Crystal; System; Functional; Remark; Result
α-cristobalite SiO2(101) with 4.9 single silanols per nm²; "etch step (*CH2)2(*O)SiF + HF(g) + NH3(g) → (*CH2)(*O)SiF2 + *CH3 + NH3(g) (HF breaking the Si-C back bond, with NH3 as the proton's relay; CH2 in place of two of the site's O neighbours), 1.63 nm² cell"; ωB97M-V//r2SCAN+rVV10 with a CCSD(T) cluster correction; "not checked against measurements; a proton is already shared or passed in the adsorbed state"; ΔEco-ads of the two molecules prior to reaction (negative means binding) -1.30 eV
amorphous HfO2 with 6.7 OH per nm², then modified (OH replaced by Br: 6.7 per nm²); recoil ejection of HfBr2 from the surface, kick along the outward normal to the group HfBr2 as a whole, which has 2 Hf-O and 1 Hf-Br bonds to the surface and whose Hf lies 2.07 Å below the highest atom, 1.19 nm² cell at 0 K, one trajectory after a recoil of 11.31 eV; r2SCAN molecular dynamics; "may be off, as the trajectory didn't conserve energy well; a learned potential made the glass"; "potential energy gain after 23.04 fs 1.34 eV; potential energy gain after 43.92 fs 2.18 eV; potential energy gain after 67.82 fs 3.46 eV; potential energy gain after 94.31 fs 4.40 eV; potential energy gain after 124.06 fs 5.19 eV; potential energy gain after 158.27 fs 5.85 eV"